LaYGa₂O₆ (P4/mmm) / PBEsol (remark: doubtful) / hole mass (harmonic mean over directions): 1.665 m_e
Mg₂SiGeO₆ (R3) / PBE (remark: doubtful) / hole mass (harmonic mean over directions): 2.316 m_e
Hf₂ZrO₆ (I4/mmm), at a pressure of 4 GPa / r2SCAN (remark: doubtful) / hole mass (harmonic mean over directions): 0.708 m_e
GeSnBr₂I₂ (R3m), -2.4% uniaxial deformation along [11̄00] / rev-vdW-DF2 (remark: doubtful) / hole mass (harmonic mean over directions): 1.840 m_e
InGaO₃ II, under biaxial strain of +2% in the (0001) plane, other dimensions fixed / PBEsol / hole mass (harmonic mean over directions): 1.540 m_e / energy relative to the unstrained cell: 11.06 meV/atom / mean in-plane stress, positive in tension: 7.705 GPa
brucite MgH2O2 (P-3m1) / revTPSS / hole mass (harmonic mean over directions): 1.239 m_e
In₂Ga₂N₃F₃ (R3) / PBE (remark: doubtful) / hole mass (harmonic mean over directions): 0.515 m_e
Ge₄S₂SeTe (Cm), -1.5% uniaxial deformation along [001] / RPBE (remark: doubtful: it relaxed to a cell whose proportions differ from the given one's by over 8%) / hole mass (harmonic mean over directions): 0.590 m_e / energy relative to the unstrained cell: 1.126 meV/atom / uniaxial stress, positive in tension: -0.658 GPa
CsSrCl3 (P1), on the lattice of CsSrBr3 / PBE (remark: doubtful) / hole mass (harmonic mean over directions): 3.247 m_e
BaSrHf₂O₆ (P4/mmm) / r2SCAN (remark: doubtful) / hole mass (harmonic mean over directions): 1.304 m_e
ordered Ga₀.₇₅Al₀.₂₅Sb (Pmm2), -0.75% uniaxial deformation along [010] / mBJ / hole mass (harmonic mean over directions): 0.160 m_e
ordered Hg₀.₅Zn₀.₅S (P3m1) / GLLB-SC / hole mass (harmonic mean over directions): 0.340 m_e